Calculated properties

cubic iridium oxide IrO₃ (110) (Im3̄), another cut | r2SCAN | γ_surf: 0.70 J m-2
trigonal KAc₂SbTe₂ (0001) (P3̄m1) | r²SCAN+rVV10 (remark: may be polar) | γ_surf: 0.73 J m-2